When the reaction [C6H6N]* + HfI4 → I* + [C6H6N]HfI3 at a full inhibitor layer of aniline (bound by aniline + OH* → C6H6N* + H2O; 4.2 per nm²), less one molecule per cell, on amorphous HfO2 with 6.7 OH/nm² (surface cell area 1.19 nm²) is calculated with ωB97M-V//r2SCAN+rVV10 (remark: not checked against measurements; from a constrained structure, not a true saddle; one patch of a glass that a learned potential made; the constraint may raise the top), the E_TS relative to the separated reactants is -0.28 eV and the surface reaction barrier starting from the adsorbed state is 0.63 eV.
We ran r2SCAN+rVV10 on the reaction AlEt3 → AlEt2* + Et* (AlEt3 = triethylaluminium) at a full inhibitor layer of aniline (bound by aniline → C6H6N* + ½ H2; 1.9 per nm²) on clean ruthenium (0001) surface (surface cell area 1.57 nm²) (remark: not checked against measurements; from a constrained structure, not a true saddle) and found that its E_TS relative to the separated reactants is -1.28 eV and its surface reaction barrier starting from the adsorbed state is 0.60 eV.
We ran optB88-vdW//r2SCAN+rVV10 on the reaction [C2H5O]* + Ru(tmm)(CO)3 → [C2H5O]Ru(tmm)(CO)2* + CO (Ru(tmm)(CO)3 = tricarbonyl(trimethylenemethane)ruthenium) at a full inhibitor layer of ethanol (bound by EtOH + OH* → C2H5O* + H2O; 5.4 per nm²) on amorphous Al2O3 with 7.2 OH/nm² (surface cell area 1.11 nm²) (remark: not checked against measurements; one patch of a glass that a learned potential made; the slab has a lower form) and found that its E_TS relative to the separated reactants is 1.32 eV, its surface reaction barrier starting from the adsorbed state is 2.07 eV, its reaction energy from the separated reactants to the adsorbed products is 1.30 eV and its reaction energy between isolated reactants and isolated products is 1.32 eV.
When the reaction [C5H14NSi]* + Ru(EtCp)2 → EtCp* + [C5H14NSi]Ru(EtCp)* (Ru(EtCp)2 = bis(ethylcyclopentadienyl)ruthenium) at a full inhibitor layer of (dimethylamino)trimethylsilane (bound by SiMe3(NMe2) → SiC5H14N* + ½ H2; 2.0 per nm²) on clean tungsten (110) surface (surface cell area 1.48 nm²) is calculated with optB88-vdW//r2SCAN+rVV10 (remark: not checked against measurements; from a constrained structure, not a true saddle), the E_TS relative to the separated reactants is 4.40 eV and the surface reaction barrier starting from the adsorbed state is 5.27 eV.
When the etch step (*O)SnF3 + HF(g) + H2O(g) → *OH + H2O(g) + SnF4(g) (HF breaking the last Sn-O back bond, with H2O as the proton's relay; once the site has reacted with 2 HF; Sn in place of the reacting Si atom; the site also has a dative bond to *OH) on low-cristobalite SiO2(101) carrying 4.9 single silanol (≡Si–OH) sites per nm² (cell area 1.63 nm²) is calculated with rev-vdW-DF2//r2SCAN+rVV10 (remark: r2SCAN+rVV10 missed its lab check on barriers; a barrierless path may exist; a higher saddle may lie on the way; the saddle covers only a later part of the step), the TS energy relative to isolated reactants is -0.56 eV.
When the reaction Mo(NtBu)2(NMe2)2 → Mo(NtBu)2(NMe2)* + NMe2* (Mo(NtBu)2(NMe2)2 = bis(tert-butylimido)bis(dimethylamido)molybdenum) at a full inhibitor layer of ethanol (bound by EtOH → C2H5O* + ½ H2; 5.9 per nm²), less one molecule per cell, on clean molybdenum (110) surface (surface cell area 1.54 nm²) is calculated with optB88-vdW//r2SCAN+rVV10 (remark: not checked against measurements; a lower path may exist; from a constrained structure, not a true saddle; the inhibitors move aside, over an unknown barrier; the reference layer relaxed to a lower form), the E_TS relative to the separated reactants is 1.53 eV, the surface reaction barrier starting from the adsorbed state is 2.50 eV and the change in transition-state energy on inhibition, inhibited minus uninhibited, most favourable site on each surface is 5.55 eV.
We ran ωB97M-V//r2SCAN+rVV10 on the reaction [C5H7O2]* + HfCpCl3 → Cl* + [C5H7O2]Hf(C5H5)Cl2 (HfCpCl3 = trichloro(cyclopentadienyl)hafnium) at a full inhibitor layer of acetylacetone (enol) (bound by Hacac + NH2* → C5H7O2* + NH3; 3.4 per nm²), less one molecule per cell, on amorphous Si3N4 film surface with NH2 and NH site densities of 4.3 and 4.3 nm⁻², respectively (surface cell area 1.16 nm²) (remark: not checked against measurements; its edge-sharing tetrahedra may be unusually reactive; one patch of a glass that a learned potential made; the slab has a lower form) and found that its E_TS relative to the separated reactants is 1.15 eV, its surface reaction barrier starting from the adsorbed state is 2.22 eV, its reaction energy from the separated reactants to the adsorbed products is -1.09 eV and its reaction energy between isolated reactants and isolated products is -0.08 eV.
We ran r2SCAN+rVV10 on the reaction Ru(EtCp)(dmpd) → Ru(dmpd)* + EtCp* (Ru(EtCp)(dmpd) = (2,4-dimethylpentadienyl)(ethylcyclopentadienyl)ruthenium) at a full inhibitor layer of butanethiol (bound by BuSH → C4H9S* + ½ H2; 5.6 per nm²), less one molecule per cell, on pristine TiN(100) (surface cell area 1.78 nm²) (remark: not checked against measurements; from a constrained structure, not a true saddle; the reference layer relaxed to a lower form) and found that its E_TS relative to the separated reactants is 6.01 eV and its change in transition-state energy on inhibition, inhibited minus uninhibited, most favourable site on each surface is 5.75 eV.